Simulation summary

Q: What does PBEsol on rescaled r2SCAN geometries give for a free-standing 1.15 nm thick (111) film of aluminum (Al) (#225) (5 atomic planes, ordered array of 7.3 Cl adatoms per nm² on the upper surface) (remark: not checked against measurements; the adsorbed atoms are so close that they probably repel and overlap)?
A: The surface binding energy per adsorbed Cl atom with respect to ½ Cl₂ (negative if favourable, not ZPE-corrected) is -1.61 eV.

Q: What does PBEsol on rescaled r2SCAN geometries give for a free-standing 1.11 nm thick (111) film of Ir (Fm-3m) (5 atomic layers, with 7.8 Cl atoms/nm² adsorbed in an ordered layer on the top face) (remark: not checked against measurements; the adsorbed atoms are so close that they probably repel and overlap)?
A: The surface binding energy per adsorbed Cl atom with respect to ½ Cl₂ (negative if favourable, not ZPE-corrected) is -1.23 eV.

Task: estimate the PBEsol on rescaled r2SCAN geometries result for a free-standing 0.68 nm thick (110) film of molybdenum disilicide (MoSi₂) (#139) (3 atomic planes, ordered array of 5.6 Cl adatoms per nm² on the upper surface) (remark: not checked against measurements).
Answer: surface binding energy per adsorbed Cl atom with respect to ½ Cl₂ (negative if favourable, not ZPE-corrected) -1.93 eV

Task: estimate the PBEsol on rescaled r2SCAN geometries result for a free-standing 0.64 nm thick (001) film of titanium disilicide (TiSi₂) (#70) (3-atomic-layer slab with an ordered overlayer of 5.1 Cl atoms per nm² adsorbed on its upper surface, axes chosen so that a < b < c) (remark: not checked against measurements).
Answer: surface binding energy per adsorbed Cl atom with respect to ½ Cl₂ (negative if favourable, not ZPE-corrected) -2.52 eV

Task: estimate the RPBE on rescaled r2SCAN geometries result for a free-standing 0.77 nm thick (100) film of NiSi (Pnma) (12 atomic layers, both faces Si-terminated and cut 0.87 Å above the next Ni layer, with 5.4 Cl atoms/nm² adsorbed in an ordered layer on the top face) (remark: not checked against measurements).
Answer: surface binding energy per adsorbed Cl atom with respect to ½ Cl₂ (negative if favourable, not ZPE-corrected) -1.85 eV